Compound & Space group & Case & Functional & Remark & Highest optical phonon frequency at Γ [cm^-1] \\
\hline
CaCu2Zn2B & P4/mmm & - & HISS & without LO-TO splitting & 549 \\
LaIBr2 & Cmc21 & +1% uniaxial strain along [100] & CHGNet 0.3.0+D3(BJ) (machine-learned potential) & doubtful: it relaxed to a cell whose proportions differ from the given one's by over 8%; without LO-TO splitting & 118 \\
Ge1 Pd1 Ti1 & P-62m, hexagonal & uniaxial [11-20] strain of -0.5% & DFT-PBEsol & without LO-TO splitting & 268 \\
S1 Se1 Sr2 & R-3m, rhombohedral & - & DFT-PBEsol & without LO-TO splitting & 208 \\
Al3 In1 P2 Sb2 & P-4m2, tetragonal & - & PET-OMat-S (machine-learned potential) & without LO-TO splitting & 373 \\
CaSr3S4 & P4/mmm & +3% biaxial strain in the (100) plane & DFT-PBEsol & without LO-TO splitting & 254 \\
Mn1 Ni1 O2 & Cmmm, orthorhombic & - & SevenNet-0 (machine-learned potential) & without LO-TO splitting & 426 \\
Cu1 Ge2 Hf1 Pd1 & I-4m2, tetragonal & - & PET-OMat-S (machine-learned potential) & without LO-TO splitting & 302 \\